Simulation summary

| compound | symmetry | system | functional | result |
|---|---|---|---|---|
| antiperovskite InLa₃C | - | - | HSE06 hybrid DFT | mean atomic volume 29.1 A^3/atom |
| Ga₃In₂As₂Sb₃ | R3m, No. 160 | +1% (10-10) biaxial strain | r2SCAN0 | strain-induced change in total energy 2.548 meV/atom; half-trace of the in-plane stress tensor (compression negative) 1.350 GPa |